Simulation summary

Na3TeF [Pm-3m, no. 221] (under biaxial strain of -0.8% in the (001) plane) was studied in r2SCAN, where its mean atomic volume equals 20 A^3/atom.

Rb4AuI3 [Cmmm, no. 65] was studied in PBEsol, where its mean atomic volume equals 47 A^3/atom.

Within r2SCAN+SOC, VTaGe4 [C2/m] is found to have a mean atomic volume of 15 A^3/atom.

Within mBEEF, HgPb3Se3Te [R3m, no. 160] is found to have a mean atomic volume of 34 A^3/atom.

Within vdW-DF-C09, Al3PSb2 [I-4m2, no. 119] (under biaxial strain of +0.5% in the (110) plane) is found to have a mean atomic volume of 27 A^3/atom.

Within r2SCAN, Hf4ZnAlO2 [P-6m2, no. 187] is found to have a mean atomic volume of 15 A^3/atom.

Within PET-OMat-S (machine-learned potential), YFe2Ga2C [P4/mmm, no. 123] (under biaxial strain of -3% in the (001) plane) is found to have a mean atomic volume of 13 A^3/atom.

Within WC, MgPd2Al [Fm-3m, no. 225] is found to have a mean atomic volume of 15 A^3/atom.